First-principles data

Task: estimate the DFT (r2SCAN) result for SrWN3 [P1].
Answer: elastic modulus c24 30.1 GPa, elastic modulus c25 1.9 GPa, elastic modulus c26 10.1 GPa, elastic modulus c34 33.1 GPa, elastic modulus c35 27.4 GPa and elastic modulus c36 -6.5 GPa

Task: estimate the DFT (r2SCAN) result for Ca2MoO5 [C2].
Answer: elastic modulus c11 125 GPa, elastic modulus c12 53.1 GPa, elastic modulus c13 55.8 GPa, elastic modulus c22 97.6 GPa, elastic modulus c23 65.2 GPa and elastic modulus c33 170 GPa

Task: estimate the DFT (r2SCAN) result for EuMgF4 [#63].
Answer: elastic modulus c44 13.9 GPa, elastic modulus c55 60.1 GPa and elastic modulus c66 25.4 GPa

Q: What does DFT (r2SCAN) give for BaCdAs2O7 [#2]?
A: The elastic modulus c45 is 1.2 GPa, the elastic modulus c46 is 1.4 GPa and the elastic modulus c56 is -4.7 GPa.

Q: What does DFT (r2SCAN) give for Cu3AsSeS3 [#8]?
A: The elastic modulus c44 is 45.2 GPa, the elastic modulus c55 is 45.6 GPa, the elastic modulus c66 is 21.2 GPa, the elastic modulus c15 is -0.6 GPa, the elastic modulus c25 is 1.2 GPa and the elastic modulus c35 is 0.8 GPa.

Task: estimate the DFT (r2SCAN) result for WFe2Zn [Fm-3m].
Answer: elastic modulus c11 260 GPa, elastic modulus c12 142 GPa and elastic modulus c44 145 GPa

Task: estimate the DFT (r2SCAN) result for CoNi3Si4 [#11].
Answer: elastic modulus c46 -1.8 GPa

Task: estimate the DFT (r2SCAN) result for Sr5Mg2Zn [#55].
Answer: elastic modulus c44 13.1 GPa, elastic modulus c55 15.0 GPa and elastic modulus c66 7.8 GPa

Task: estimate the r²SCAN+rVV10 result for BaMgBi2 [#139].
Answer: elastic modulus c11 78.7 GPa, elastic modulus c12 20.9 GPa, elastic modulus c13 19.0 GPa, elastic modulus c33 49.2 GPa, elastic modulus c44 24.6 GPa and elastic modulus c66 33.8 GPa

Task: estimate the r²SCAN+U result for V7Sb3O24 [#1].
Answer: elastic modulus c45 0.2 GPa, elastic modulus c46 -0.6 GPa and elastic modulus c56 4.9 GPa

Task: estimate the DFT (r2SCAN) result for SrY(BO3)2 [#148].
Answer: elastic modulus c15 -6.2 GPa

Task: estimate the DFT (r2SCAN) result for KPF6 [R-3].
Answer: elastic modulus c15 -0.8 GPa

Task: estimate the DFT (r2SCAN) result for LuCOB (Ca4LuO(BO3)3) [#8].
Answer: elastic modulus c44 26.7 GPa, elastic modulus c55 47.8 GPa, elastic modulus c66 59.1 GPa, elastic modulus c15 8.4 GPa, elastic modulus c25 2.8 GPa and elastic modulus c35 4.3 GPa

Task: estimate the DFT (r2SCAN) result for Co3RuSb12 [#148].
Answer: elastic modulus c15 -1.0 GPa

Task: estimate the DFT (r2SCAN) result for Sr4Mg3Ir2 [C2/m].
Answer: elastic modulus c11 49.7 GPa, elastic modulus c12 25.9 GPa, elastic modulus c13 12.9 GPa, elastic modulus c22 65.6 GPa, elastic modulus c23 18.7 GPa and elastic modulus c33 41.4 GPa

Q: What does DFT (r2SCAN) give for CaCuO2 [#63]?
A: The elastic modulus c44 is 110 GPa, the elastic modulus c55 is 26.0 GPa and the elastic modulus c66 is 18.7 GPa.

Q: What does DFT (r2SCAN) give for AgAu5Ge [#123]?
A: The elastic modulus c11 is 145 GPa, the elastic modulus c12 is 103 GPa, the elastic modulus c13 is 114 GPa, the elastic modulus c33 is 154 GPa, the elastic modulus c44 is 25.6 GPa and the elastic modulus c66 is 10.6 GPa.

Q: What does r²SCAN+rVV10 give for C4H11GaN2S2 [#14]?
A: The elastic modulus c46 is -0.1 GPa.

Q: What does r²SCAN+U give for mercury chromite (HgCr2O4) [#227]?
A: The elastic modulus c11 is 224 GPa, the elastic modulus c12 is 158 GPa and the elastic modulus c44 is 69.3 GPa.

Task: estimate the r²SCAN+rVV10 result for BaSm2S4 [#62].
Answer: elastic modulus c44 40.6 GPa, elastic modulus c55 24.8 GPa and elastic modulus c66 34.2 GPa

Task: estimate the DFT (r2SCAN) result for Y4C7 [#14].
Answer: elastic modulus c46 -1.9 GPa

Q: What does r²SCAN+rVV10 give for MnTiTe4 [#12]?
A: The elastic modulus c11 is 41.7 GPa, the elastic modulus c12 is 26.7 GPa, the elastic modulus c13 is 20.5 GPa, the elastic modulus c22 is 75.9 GPa, the elastic modulus c23 is 14.7 GPa and the elastic modulus c33 is 70.4 GPa.

Task: estimate the r²SCAN+rVV10 result for PdSiTe3 [#12].
Answer: elastic modulus c44 22.1 GPa, elastic modulus c55 7.0 GPa, elastic modulus c66 9.1 GPa, elastic modulus c15 1.2 GPa, elastic modulus c25 -0.1 GPa and elastic modulus c35 -0.1 GPa

Task: estimate the r²SCAN+rVV10 result for C9H16B9CoP2 [#2].
Answer: elastic modulus c45 0.2 GPa, elastic modulus c46 -1.1 GPa and elastic modulus c56 1.4 GPa

Q: What does DFT (r2SCAN) give for Y3PdAl5 [P-62m]?
A: The elastic modulus c11 is 160 GPa, the elastic modulus c12 is 47.3 GPa, the elastic modulus c13 is 57.1 GPa, the elastic modulus c33 is 156 GPa and the elastic modulus c44 is 86.3 GPa.

Task: estimate the DFT (r2SCAN) result for LaAgIn3 [#107].
Answer: elastic modulus c11 94.5 GPa, elastic modulus c12 44.9 GPa, elastic modulus c13 52.4 GPa, elastic modulus c33 104 GPa, elastic modulus c44 32.7 GPa and elastic modulus c66 35.9 GPa

Q: What does DFT (r2SCAN) give for WRh6Pt [#12]?
A: The elastic modulus c46 is 5.0 GPa.

Q: What does DFT (r2SCAN) give for PtCu2Au8 [#12]?
A: The elastic modulus c44 is 28.4 GPa, the elastic modulus c55 is 17.0 GPa, the elastic modulus c66 is 39.9 GPa, the elastic modulus c15 is -11.7 GPa, the elastic modulus c25 is 5.0 GPa and the elastic modulus c35 is 6.0 GPa.

Q: What does DFT (r2SCAN) give for YSc3Zn4 [P4/mmm]?
A: The elastic modulus c11 is 152 GPa, the elastic modulus c12 is 19.2 GPa, the elastic modulus c13 is 58.9 GPa, the elastic modulus c33 is 116 GPa, the elastic modulus c44 is 64.0 GPa and the elastic modulus c66 is 26.3 GPa.

Task: estimate the DFT (r2SCAN) result for zinc hexafluorostannate (ZnSnF6) [#163].
Answer: elastic modulus c11 58.5 GPa, elastic modulus c12 14.8 GPa, elastic modulus c13 30.3 GPa, elastic modulus c33 103 GPa, elastic modulus c44 42.9 GPa and elastic modulus c15 -1.6 GPa

Task: estimate the DFT (r2SCAN) result for FeGa4 [#229].
Answer: elastic modulus c11 160 GPa, elastic modulus c12 54.1 GPa and elastic modulus c44 56.9 GPa

Q: What does DFT (r2SCAN) give for MnPdAuIn [#216]?
A: The elastic modulus c11 is 134 GPa, the elastic modulus c12 is 124 GPa and the elastic modulus c44 is 62.0 GPa.